Formula & Symmetry & System & Theory & Remark & Substitution energy [eV] \\
\hline
AlB2-type MoB$_{2}$ & - & C$_\text{B}$, sublattice concentration 1/16 & WC & doubtful: it includes the strain energy of another functional's geometry & 2.04 \\
RbAlPH & P6$_{3}$mc & Si$_\text{P}$, sublattice concentration 1/18 & HSE06 & - & 2.57 \\
IrIn$_{3}$ & P4$_{2}$/mnm & Ge$_\text{In}$ (8-fold site), sublattice concentration 1/24 & PET-OMAD-S (machine-learned potential) & - & 0.57 \\
Ba$_{2}$CuGa$_{3}$Ge$_{4}$ & C222 & Si$_\text{Ga}$ (4-fold site), sublattice concentration 1/9 & SG4 & doubtful: it includes the strain energy of another functional's geometry & 0.53 \\
Tl$_{2}$TeCl$_{2}$Br$_{4}$ & C2/m & In$_\text{Tl}$, sublattice concentration 1/8 & r2SCAN & - & 0.56 \\
Ta$_{2}$CSeTe & P3m1 & P$_\text{C}$, sublattice concentration 1/7 & PET-OMAD-S (machine-learned potential) & doubtful: it includes the strain energy of another functional's geometry & 0.13 \\
ZrTi2SnS8 & P2/m & Sb substituting for Sn, 1 in 4 & r2SCAN+D3(BJ) & - & 0.79 \\
Pt$_{4}$Pd$_{3}$Al & C2/m & In$_\text{Al}$, sublattice concentration 1/4 & PET-OMat-S (machine-learned potential) & - & 1.36 \\
beta-AgAlO$_{2}$ & - & Co$_\text{Al}$, sublattice concentration 1/8 & PBEsol & - & 6.14 \\
L21 NbCo$_{2}$Al & - & Ni$_\text{Co}$, sublattice concentration 1/16 & optB88-vdW & doubtful: it includes the strain energy of another functional's geometry & 0.22 \\
TaWMoP3 & P-6m2 & Zr substituting for Ta (site 1 of 2), 1 in 6 & r2SCAN+SOC & - & -0.72 \\
Nb & Im$\bar{3}$m & Al$_\text{Nb}$, sublattice concentration 1/32 & MACE-MPA-0 (machine-learned potential) & - & -0.54 \\
1T-ZrTe$_{2}$ & P$\bar{3}$m1 & Ag$_\text{Zr}$, sublattice concentration 1/9 & HSE06 & doubtful: it includes the strain energy of another functional's geometry & 4.58 \\
Cu$_{2}$GeS$_{2}$Te & Imm2 & N$_\text{S}$, sublattice concentration 1/10 & r2SCAN & - & 2.22 \\
CaMgY$_{2}$ & P4mm & W$_\text{Ca}$, sublattice concentration 1/8 & HSE06 & - & 3.13 \\
Hf$_{2}$NiCu$_{3}$Al$_{2}$ & P3m1 & Sc$_\text{Hf}$ (14-fold site), sublattice concentration 1/8 & HSE06 & - & -0.16 \\